Computed values

We ran DFT (r2SCAN) on LaCu4Ag [F-43m] and found that its mean La Bader volume is 19.4 Å^3, its mean Cu Bader volume is 14.2 Å^3 and its mean Ag Bader volume is 19.5 Å^3.